* O2/Rh(211) precovered with hfac at a density of 1.7 nm⁻², 1.78 nm² cell, hfac: hexafluoroacetylacetonate: optB88-vdW//rev-vdW-DF2 (remark: the same calculation in rev-vdW-DF2 missed its lab check on clean surfaces; an adsorbed state may be short-lived; it may split as it lands; the layer has a lower arrangement that the search missed; the search may have missed a lower arrangement of the layer; the clean surface's cell may differ in width) adsorption energy penalty vs. the clean surface (positive = weaker binding) 0.18 eV
* CH2CH2I adsorbed on Mo(110) with an Cl precoverage of 8.9 nm⁻², surface cell area 1.12 nm²: RPBE//rev-vdW-DF2 (remark: the same calculation in rev-vdW-DF2 missed its lab check on clean surfaces; the layer rearranges into a higher form than its reference, and a lower one may exist; an adsorbed state may be short-lived) adsorption energy penalty vs. the clean surface (positive = weaker binding) 1.98 eV
* BH2 on Ru(0001) with 3.1 Me-amd nm⁻² preadsorbed, 1.59 nm² cell, Me-amd: N,N'-dimethylacetamidinate: RPBE//rev-vdW-DF2 (remark: the same calculation in rev-vdW-DF2 missed its lab check on clean surfaces; the clean surface's cell may differ in width) adsorption energy penalty vs. the clean surface (positive = weaker binding) 0.42 eV